Calculated properties

With r2SCAN meta-GGA, we obtain for a Ga atom (bonded to 5 O; to 4 O without the defect; 3.57 Å from the defect) at interstitial H (charge -1; as H on metal; nearest metals Zn at 1.7 Å, Ga at 1.7 Å, Ga at 3.1 Å, In at 3.4 Å and In at 3.4 Å) in InGaZnO$_4$ in the amorphous phase (remark: not checked against measurements; a learned potential made the glass; usually not the lowest form at this charge; includes a lasting rearrangement of the glass; without the cell's charged background, about 0.2 eV higher per unit of positive charge; with the core hole its sign may differ) an initial-state gallium 1s core-electron binding energy minus its mean value in the film without defects of -0.07 eV and an initial-state chemical shift of the Ga 1s XPS binding energy from the same atom's defect-free value of -0.24 eV.